First-principles data

Within DFT-PBEsol, the (11-20) trigonal SnGe3 surface (No. 156) (8.3 Å film with H-terminated surfaces) is found to have an EA of 3.53 eV.